Simulation summary

HfO2 (space group Pca21), F on O's site next to F on O's site, charge -1, spin 1/2, on the O site with 3 Hf at a mean 2.10 Å and the O site with 4 Hf at a mean 2.18 Å, about C1 symmetry, nucleus: Hf with 6 O at 2.13 to 2.23 Å and 1 F at 2.30 Å, 3.31 Å from the atom with the most spin | DD-PBE0 on HSE06 geometries (remark: hardly checked against measurements for such a metal; this charge is never the stable one; the electron may be partly the host's own; the orbital term is left out, and may be large; the isotropic part lacks core polarization) | isotropic ¹⁷⁷Hf hyperfine coupling a: -27.1 MHz | axial ¹⁷⁷Hf hyperfine coupling b (A∥ = a + 2b): 2.46 MHz